compound; space group; case; functional; remark; result; experimental value
antifluorite dicalcium stannide; -; holes; r2SCAN+SOC; The undoped crystal's own electrons and holes change the coefficient by 10 μV/K or more up to 10¹⁸ per cm³ at 600 K and up to 10²⁰ at 900 K, and the second set's often at heavier doping and lower temperature too. Those values, of which some even have their sign reversed, hang on the gap, and on giving electrons and holes the same relaxation time. r2SCAN usually makes a gap too narrow. HSE06 gives these bands a gap of 0.93 eV; "S (900 K, doping 1e+18 cm⁻³) -352 uV/K; S (900 K, doping 1e+19 cm⁻³) 42 uV/K; S (900 K, doping 1e+20 cm⁻³) 477 uV/K; S (900 K, doping 1e+21 cm⁻³) 297 uV/K"; -
Ca2O8Se3; P-1, no. 2; 600 K; r2SCAN meta-GGA; -; "frequency below which phonons contribute 50% of κL 39 1/cm; frequency below which phonons contribute 90% of κL 230 1/cm"; -
PRhTe; P213, no. 198; 300 K; r2SCAN meta-GGA; -; "cubic-to-harmonic force ratio in percent at classical thermal displacements 12; four-phonon percentage of the total scattering rate of heat-carrying phonons 2; wave-like tunneling share of κL in percent 0.00"; -
Ag2S (silver(I) sulfide); Cmcm, no. 63; -; r2SCAN meta-GGA; without LO-TO splitting; highest-frequency Γ mode without LO–TO splitting 287 1/cm; -
C40 tantalum disilicide; -; -; PBEsol+SOC; -; "electrical resistivity along the a axis at 300 K 41 μΩ-cm; resistivity parallel to c at 300 K 24 μΩ-cm"; resistivity = 40.1 μΩ cm (CrSi2 type, single crystal, in the basal plane, 298 K), resistivity = 20.2 μΩ cm (single crystal, along c, 293 K)
BaCuSF (barium copper sulfide fluoride); P4/nmm, no. 129; -; HSE06 hybrid DFT; -; "high-frequency relative permittivity 4.65; refractive index (RI) 2.16; optical birefringence 0.278; normal-incidence reflectance below the band gap 0.134; high-frequency polarizability α∞ 9.95 Å³ per formula unit"; -
HfS2 (hafnium disulphide); R-3m, no. 166; -; r2SCAN and r2SCAN+rVV10; -; highest polar longitudinal optical phonon frequency 328 1/cm; -
CrB-type GeY; -; 300 K; r2SCAN meta-GGA; "metallic, and in good metals electrons carry most of the heat; the lattice part leaves out scattering by electrons, so may be too high"; "Wiedemann–Franz electronic thermal conductivity at 300 K 26 W/m-K; a-axis lattice thermal conductivity 19 W/m-K; b-direction phonon thermal conductivity kph 9.0 W/m-K; lattice thermal conductivity κl in the c direction 18 W/m-K"; -
4H-tin(IV) selenide; -; -; r2SCAN+rVV10; -; "one-dimensional rms displacement of Sn atoms at 298 K 0.110 angstrom; one-dimensional rms displacement of Se atoms at 298 K 0.110 angstrom"; -
Mo2N; I41/amd; N 1s core level, reference: TiN, in space group 225; r2SCAN meta-GGA; -; "BE relative to EF 398.02 eV; chemical shift of the core level 0.85 eV; core-level binding energy shift due to initial-state effects 0.93 eV; screening correction to the initial-state core-level shift -0.08 eV"; -
AcBi2K3S6; C2/m, no. 12; -; r2SCAN+rVV10; -; heat of formation -1.37 eV per atom; -
Al2OTi3; P4132, no. 213; -; r2SCAN meta-GGA; -; energy of the highest-frequency phonon mode 58 meV; -
Mn2HfWO8; Cmmm; -; r2SCAN+U; -; "one-dimensional rms displacement of Mn atoms at 298 K 0.067 angstrom; one-dimensional rms displacement of Hf atoms at 298 K 0.076 angstrom; one-dimensional rms displacement of W atoms at 298 K 0.060 angstrom; one-dimensional rms displacement of O atoms at 298 K 0.078 angstrom"; -
beta-zirconium monosilicide; -; conduction-band electrons; r2SCAN+SOC; The undoped crystal's own electrons and holes change the coefficient by 10 μV/K or more up to 10²¹ per cm³ at 300 K, up to 10²¹ at 600 K and up to 10²¹ at 900 K, and the second set's often at heavier doping and lower temperature too. Those values hang on the overlap, and on giving electrons and holes the same relaxation time. HSE06 gives these bands no gap; "peak τ-scaled power factor σS²/τ at 300 K 3.7 ×10¹⁰ W/(m K² s); peak τ-scaled power factor σS²/τ at 600 K 14 ×10¹⁰ W/(m K² s); peak τ-scaled power factor σS²/τ at 900 K 30 ×10¹⁰ W/(m K² s)"; -
ZnWO4 (zinc tungsten oxide); P21/c, no. 14; holes; HSE06+SOC; -; "peak τ-scaled power factor σS²/τ at 300 K under the constraint abs(S) ≥ 100 μV K⁻¹ 3.7 ×10¹⁰ W/(m K² s); peak τ-scaled power factor σS²/τ at 600 K under the constraint abs(S) ≥ 100 μV K⁻¹ 21 ×10¹⁰ W/(m K² s)"; -
Dy2Mo2O7; I41/a; -; HSE06 hybrid DFT; -; "high-frequency relative permittivity 5.86; refractive index (RI) 2.42; optical birefringence 0.010; normal-incidence reflectance below the band gap 0.172; high-frequency polarizability α∞ 20.1 Å³ per formula unit"; -
NiAs-type IrSb; -; -; r2SCAN meta-GGA; -; "plasma energy ħω_p along a 6.8 eV; c-axis plasma frequency 6.5 eV"; -
B3Be3F4NaO9Sr3; R3m, no. 160; holes; r2SCAN+SOC; -; "S (300 K, doping 1e+18 cm⁻³) 594 uV/K; S (300 K, doping 1e+19 cm⁻³) 397 uV/K; S (300 K, doping 1e+20 cm⁻³) 212 uV/K; S (300 K, doping 1e+21 cm⁻³) 81 uV/K"; -
CrF4Sr; I4/mcm, no. 140; -; r2SCAN+U and HSE06; -; total (electronic + ionic) dielectric constant 6.6; -
Ca2N2Ni; I4/mmm, no. 139; -; r2SCAN meta-GGA; -; "average on-site IFC (Ca) 115 N/m; average on-site IFC (Ni) 276 N/m; average on-site IFC (N) 196 N/m"; -
Na5O6Os; C2/m, no. 12; -; r2SCAN meta-GGA; -; "rms displacement of Na along the a axis at 298 K 0.131 angstrom; b-axis RMS displacement of Na at 298 K 0.100 angstrom; 298 K rms displacement ⟨u_c²⟩^(1/2) of sodium atoms 0.130 angstrom; rms displacement of Os along the a axis at 298 K 0.065 angstrom; b-axis RMS displacement of Os at 298 K 0.063 angstrom; 298 K rms displacement ⟨u_c²⟩^(1/2) of osmium atoms 0.066 angstrom"; -
GaO3V; Cmcm, no. 63; 600 K; r2SCAN+U; -; "cubic-to-harmonic force ratio in percent at classical thermal displacements 20; four-phonon percentage of the total scattering rate of heat-carrying phonons 7; wave-like tunneling share of κL in percent 6"; -
Cs3ReO5; Cmcm; holes; HSE06+SOC; The holes are so heavy that they may hop rather than move in bands, which the calculation assumes; "S (600 K, doping 1e+18 cm⁻³) 828 uV/K; S (600 K, doping 1e+19 cm⁻³) 630 uV/K; S (600 K, doping 1e+20 cm⁻³) 431 uV/K; S (600 K, doping 1e+21 cm⁻³) 229 uV/K"; -
GaO4VZn; C2/m, no. 12; -; r2SCAN+U; -; "rms displacement of Zn along the a axis at 298 K 0.072 angstrom; b-axis RMS displacement of Zn at 298 K 0.071 angstrom; 298 K rms displacement ⟨u_c²⟩^(1/2) of zinc atoms 0.073 angstrom; rms displacement of Ga along the a axis at 298 K 0.064 angstrom; b-axis RMS displacement of Ga at 298 K 0.066 angstrom; 298 K rms displacement ⟨u_c²⟩^(1/2) of gallium atoms 0.059 angstrom"; -